iridium thermal ALD on Ir(111), precursor Ir(CH2CHCH2)3, second reactant O3, third reactant H2, doses: 10 Pa for 2 s then 100 Pa for 10 s then 100 Pa for 10 s, with 5 s purges; a mean-field microkinetic model on r2SCAN+rVV10//rev-vdW-DF2 (worse than guessing on published processes) (remark: this model missed its lab check; the precursor already loosens a ligand as it lands; the model has no sink for the precursor's carbon, so any that stays limits growth; self-limited growth; not yet steady); net Ir growth per cycle (100 °C): 0.30 atoms/nm²